PBE0 predicts that SrSiO3 (strontium metasilicate) (space group P-1, #2) has a total magnetic moment per atom of 0.00 Bohr magnetons per atom.
r²SCAN gives LaAu2Al3 (space group P6/mmm, #191) a total magnetic moment per atom of 0.00 Bohr magnetons per atom.
r²SCAN predicts that Ga7Ge2 (space group P-31m, #162) has a total magnetic moment per atom of 0.00 Bohr magnetons per atom.
r²SCAN predicts that ZrMoP (space group P4/nmm, #129) has a total magnetic moment per atom of 0.00 Bohr magnetons per atom.